{"formula": "(100)-oriented CsCl-type ScPt surface", "case": "Sc-terminated, with Pt beneath", "xc": "DFT (r2SCAN)", "work function [eV]": 3.75}
{"formula": "niobium nickel germanide Nb9Ni4Ge", "sg": "I4/mcm, tetragonal", "case": "(110) facet, terminated by 2 Nb, with Ni, 2 Nb and 2 Nb beneath", "xc": "DFT (r2SCAN)", "work function [eV]": 4.07}
{"formula": "strontium gold gallium silicide Sr2Au3Ga4Si", "sg": "P-4m2, tetragonal", "case": "(001) facet, terminated by a half-occupied layer of Au, with 2 Ga beneath", "xc": "DFT (r2SCAN)", "work function [eV]": 4.52}
{"formula": "lanthanum nickel tin antimonide La2Ni4SnSb3", "sg": "P-4m2, tetragonal", "case": "(001) facet, Ni-terminated, with SnSb beneath", "xc": "DFT (r2SCAN)", "work function [eV]": 4.41}
{"formula": "Na-In compound Na2In", "sg": "C222_1, orthorhombic", "case": "(010) facet, terminated by 2 In, with Na beneath", "xc": "DFT (r2SCAN)", "work function [eV]": 2.97}
{"formula": "europium manganese arsenide EuMn2As2", "sg": "P-3m1, trigonal", "case": "(0001) facet, Mn-terminated, with As and Eu beneath", "xc": "DFT (r2SCAN)", "work function [eV]": 3.26}
{"formula": "Co4Si", "sg": "I4/m", "case": "(101) surface, ending in Co over Co, Co and Co", "xc": "DFT (r2SCAN)", "work function [eV]": 4.51}
{"formula": "(111)-oriented Nb6Co16Si7 G phase surface", "case": "terminated by 3 Si, with Co beneath", "xc": "DFT (r2SCAN)", "work function [eV]": 4.70}
{"formula": "gold tin antimonide Au3Sn2Sb2", "sg": "C2/m, monoclinic", "case": "(20-1) facet, terminated by a half-occupied layer of Au, with AuSb beneath", "xc": "r2SCAN+rVV10", "work function [eV]": 4.55}
{"formula": "Ca-Pt-Cd compound Ca2Pt2Cd", "sg": "Immm, orthorhombic", "case": "(011) facet, terminated by a half-occupied layer of Cd, with Pt beneath", "xc": "DFT (r2SCAN)", "work function [eV]": 3.58}
{"formula": "yttrium cobalt boride YCo2B2", "sg": "I4/mmm, tetragonal", "case": "(103) facet, Co-terminated, with B beneath", "xc": "DFT (r2SCAN)", "work function [eV]": 3.91}
{"formula": "Zr-Au-In compound Zr3AuIn2", "sg": "P4/mmm, tetragonal", "case": "(001) facet, Zr-terminated, with Au beneath", "xc": "DFT (r2SCAN)", "work function [eV]": 4.10}